First-principles data

Crystal; Symmetry; Case; Functional; Remark; Result
TiTaN2; I41/amd; diffusion of interstitial manganese, atomically ordered alloy; r²SCAN; not checked against measurements; "activation energy for migration in the [100] direction 0.85 eV; migration barrier in all three dimensions 0.92 eV; highest saddle-point energy along the Mn diffusion path relative to bulk Mn 6.67 eV"
amorphous In-Ga oxide (In:Ga = 3:1); -; hydroxyl's O at interstitial H (charge +1); LAK on r²SCAN geometries; "such values missed their lab check; a learned potential made the glass; some sites aren't minima in HSE06; some sites include a lasting rearrangement of the glass"; mean abs(C_Q) of ¹⁷O bonded to 1 In and 1 Ga (3 sites) 5.86 MHz
elemental silicon; Fd-3m; Pb_Si at the perfect screw dislocation, Burgers vector 1/2⟨110⟩, line along ⟨110⟩, core structure: glide set, reconstructed with a double period, one defect per 15.4 Å of line; r²SCAN; this method missed its lab check; "defect–dislocation binding energy at E_F = E_V + 0.21 eV, positive for attraction 0.42 eV; defect–dislocation binding energy at E_F = E_V + 0.57 eV, positive for attraction 0.42 eV"
a shorted capacitor of wurtzite Ga0.67Sc0.33N (0001) between Ir-ended IrAl(001) electrodes; -; 8 cation planes thick, ordered alloy with zigzag chains of the rarer cation, CsCl-type IrAl strained to fit the film, abrupt single-domain model; HSE06 band edges on the r²SCAN+rVV10 line-up; this method missed its lab check; "Φ_n (P pointing away from the interface) 2.43 eV; electron barrier Φ_e at the interface with positive bound polarization charge 2.24 eV; depth of the valence-band maximum below the electrode Fermi level (P away from the interface) 1.88 eV; hole SBH at the interface on the head side of the polarization vector 2.08 eV"
bare (111)-oriented rhodium surface; -; "surface Rh atom (bonded to 9 Rh, and to Ga of the adsorbate; level with the adsorbate-free surface's top heavy atom) beside intact adsorbed GaCl3, at a coverage of 1.01/nm²"; r²SCAN on r²SCAN+rVV10 geometries; at best metastable, as a reacted form is lower; "Q_Bader of Rh (ground state) -0.26 e; Q_Bader of Rh (final state, incl. core-hole charge) -0.35 e"
the reaction N2H4* → NH2NH* + H* on Ru(0001) precovered with 5.9 Cl per nm²; -; 1.02 nm² cell; r²SCAN+rVV10//rev-vdW-DF2; the same calculation in rev-vdW-DF2 missed its lab check on clean surfaces' barriers; "intrinsic activation energy of the surface step, from the adsorbed reactant 1.28 eV; reverse barrier height, E_b,rev, from products at infinite separation on the surface 1.28 eV; transition-state destabilization relative to the clean surface, both energies referenced to the gas (positive = less stable) 0.23 eV"
hexagonal lanthanum sesquioxide; -; Hf_La–O_i, charge +2, spin 1/2, about C1 symmetry, nucleus: O with 1 O at 2.43 Å and 5 La at 2.65 to 2.77 Å, with the most spin; HSE; -; "¹⁷O A_iso -59.6 MHz; ¹⁷O anisotropic HFCC A_aniso (A∥ = A_iso + 2A_aniso) -107 MHz; ¹⁷O C_Q -12.4 MHz; η_Q 0.04; local spin population from Voronoi analysis 0.720 electrons; s-projected spin magnetization within the atom's PAW sphere 0.013 electrons"
post-reactive complex for Ni(CH2CHCH2)2 + SiCl(CH3)3 → Ni(CH2CHCH2)Cl + Si(CH2CHCH2)(CH3)3 (ligand exchange, gas phase); -; S = 0; ωB97X-D3(BJ); -; "r(Si–C) for the bond made in the reaction 1.89 Å; Mayer bond order for the silicon–carbon bond established in the course of the reaction 1.02"
shorted FeCAP made of (001)-oriented Pca21 Hf0.5Zr0.5O2 and Mo(110) electrodes; -; 8 cation planes thick, ordered alloy, bcc Mo strained to fit the film, abrupt single-domain model, polarization counted from cubic fluorite, with Zn in place of all the outermost cations and 1 O removed for each outermost cation at its top interface, polarized toward the top interface, planes counted from the interface that the polarization points away from; r²SCAN+rVV10; "not checked against measurements; the film became distorted at an interface"; "DOS at the Fermi level in cation layer 1 0.087 per eV per cation; DOS at the Fermi level in cation layer 2 0.0051 per eV per cation; DOS at the Fermi level in cation layer 3 0.00025 per eV per cation; DOS at the Fermi level in cation layer 4 2.5e-05 per eV per cation; DOS at the Fermi level in cation layer 5 7.9e-05 per eV per cation; DOS at the Fermi level in cation layer 6 0.00095 per eV per cation"
hydroxylated α-Al2O3(0001), with 15.3 bridging OH per nm²; -; Ta atom (bonded to 4 N, and to O of the surface) of intact adsorbed Ta(NtBu)(NMe2)3, coverage 0.73 per nm²; r²SCAN ΔSCF on r²SCAN+rVV10 geometries; "not checked against measurements; less sure for a transition metal in a compound"; "core-level Ta 4f7/2 binding-energy shift (relative to Ta bonded to 4 N in gaseous Ta(NtBu)(NMe2)3) -0.50 eV; initial-state part of the Ta 4f7/2 shift (relative to Ta bonded to 4 N in gaseous Ta(NtBu)(NMe2)3) 0.36 eV; final-state (screening) part of the Ta 4f7/2 shift (relative to Ta bonded to 4 N in gaseous Ta(NtBu)(NMe2)3) -0.86 eV"
SiH4 adsorbed on Ru/Si-terminated CsCl-type RuSi(110) precovered with 14.4 Si per nm²; -; A = 0.97 nm²; RPBE//rev-vdW-DF2; "the same calculation in rev-vdW-DF2 missed its lab check on clean surfaces; an adsorbed state may be short-lived; it may split as it lands; it binds differently on the clean surface"; change in E_ads with respect to the pristine surface (positive = less strongly bound) 1.03 eV
GaN; P63mc; interstitial O at the threading mixed (a+c) dislocation, Burgers vector 1/3⟨11-23⟩, line along [0001], glide plane (1-100), lowest core structure found, one defect per 10.4 Å of line; r²SCAN; not checked against measurements; "core-site defect level (+1/-1) above bulk E_v 1.58 eV; core-site defect level (-1/-2) above bulk E_v 1.67 eV; bulk defect level (+2/+1) above E_v 0.99 eV; bulk defect level (+1/0) above E_v 1.01 eV; bulk defect level (0/-2) above E_v 2.14 eV"
aqueous wet-etch step in which H3PO4 breaks the Si-Br bond of Si(SiH3)3-Br (a cluster model for silicon previously etched with a halogen); -; with 3 extra explicit water molecules and 1 M etchant, via an associative route; B3LYP-D4/C-PCM; this method missed its lab check; Gibbs free energy rise ΔG (25 °C, between the two barrier-defining points of ωB97M-V) 31.5 kJ/mol
amorphous ternary oxide containing indium and gallium in a mole ratio of 1 to 1; -; "O atom (neighbours Ga at 1.90 Å (which has 3 O), In at 2.16 Å (6 O), In at 2.20 Å (5 O); 4.43 Å from the defect) at an O vacancy holding one H (charge 0; as H on metal; the missing O was bonded to 1 In and 2 Ga; nearest metals Ga at 1.8 Å, In at 2.1 Å, Ga at 2.8 Å, In at 3.5 Å and Ga at 3.7 Å)"; r²SCAN; "a learned potential made the glass; it may ionize in a larger cell; this form is never the stable one in HSE06"; "s-projected atomic spin population (PAW sphere) 0.007 electrons; on-site p spin magnetisation within the PAW radius 0.057 electrons"
rhombohedral LaAlO3; R-3c; K migration by the interstitial mechanism, path: the lowest for long-range travel, charge +1; GGA-PBEsol; "rough, as the host's stress is far from linear; a rival form or path lies close; not checked against measurements"; "ΔV_m (> 0 if the migration barrier rises under compression) 4.6 Å^3; dE_m/dε for in-plane biaxial strain, (001) plane (ε > 0 in tension) -90 meV/%; minimum strain derivative of the migration barrier over orientations, uniaxial stress along [100] (tensile strain positive) -235 meV/%; max. dE_m/dε over orientations (uniaxial stress ∥ [100], tensile ε > 0) 109 meV/%"
MgZnSe2; P-4m2; point defect Co_Zn, atomically ordered alloy; r²SCAN+rVV10 with HSE06 band edges; this method missed its lab check; "q_max (stable charge states) 1 e; lowest charge state that is stable -1 e"
gas-phase ligand-exchange reaction Ti(CH3)2Cl2 + Al(CH3)3 → Ti(CH3)3Cl + Al(CH3)2Cl; -; -; r²SCAN-D4//ωB97X-D3(BJ); "not checked against measurements; a lower saddle may exist"; TS enthalpy at 298 K relative to separated reactants (singlet pathway, step 1 of 2) -26.8 kJ/mol
rhombohedral dibismuth tritelluride; R-3m; point defect Sb_Te, at the 6c position surrounded by 3 Bi and 2 Te atoms at 3.36 Å on average, taking μ from the elemental phases; r²SCAN+rVV10 with HSE06 band edges; not checked against measurements; "formation energy (E_F = E_g/2) 0.75 eV; favoured charge state with the Fermi energy at the middle of the band gap -1 e"
reaction RuCp2* → Ru(cyclo[CCHCHCHCH])(Cp)* + H* on Al-terminated RuAl(100) precovered with 3.1 CH3CH(CH2)CH3 per nm²; -; A = 1.61 nm²; rev-vdW-DF2; the saddle has no imaginary mode on a rigid slab; "length of the breaking C-H bond in the transition state 2.24 Å; net Bader charge of the adsorbate at the transition state -0.40 e; zero-point vibrational energy correction to the forward reaction barrier -0.19 eV"
inward migration of O at the mixed Si/Ti-terminated (131) surface of C54-TiSi2; -; axes a < b < c, the most weakly bound atom of an adsorbed layer of 5.4 O atoms/nm² (4 per cell), with the others left on the surface, from its most stable site up to 2.15 Å deep to that 2.15 to 4.3 Å deep; r²SCAN+rVV10 on rescaled rev-vdW-DF2 geometries; "not checked against measurements; metastable, as a structure with another adatom moved lies lower"; overall classical barrier height (ZPE excluded) 0.90 eV
ZrN; Fm-3m; Cd migration by the interstitial mechanism; r²SCAN; not checked against measurements; "migration barrier in all three dimensions 2.12 eV; highest saddle-point energy along the Cd diffusion path relative to bulk Cd 13.73 eV; true interstitial energy above the ground-state configuration on a host lattice site 1.31 eV; diffusion barrier between interstitial sites, excluding paths that rest on a host atom's site 0.81 eV"
reaction Si3H8* → SiH3SiH2SiH2* + H* on Si-terminated tetragonal MoSi2(112) precovered with 1.8 C6H6 per nm²; -; A = 1.65 nm²; RPBE//rev-vdW-DF2; an adsorbed state may be short-lived; reverse barrier height, E_b,rev, from products at infinite separation on the surface 1.35 eV
reaction SiH2SiH2* → 2 SiH2* on Ni-terminated δ-Ni2Si(100) (axes b < a < c) precovered with 13.4 Si per nm²; -; A = 1.05 nm²; rev-vdW-DF2; "not checked against measurements; the surface itself rearranges"; reaction energy with each species adsorbed separately -0.11 eV
amorphous Y2O3; -; one N2 molecule, at one cell's lowest site, centred 1.99 Å from the nearest atom of the undisturbed glass, closest contact N to Y 2.56 Å; r²SCAN+rVV10; "not checked against measurements; a learned potential made the glass; bonds of the glass change"; "energy of solution from the gas phase (negative if energetically favourable) 0.09 eV; ΔZPE of dissolution 0.06 eV"